First-principles data

## Bi2CoZr6 (space group P-62m)
r2SCAN meta-GGA results
mean net atomic charge of Zr from Bader analysis: 0.94 e
mean net atomic charge of Co from Bader analysis: -2.25 e
mean net atomic charge of Bi from Bader analysis: -1.68 e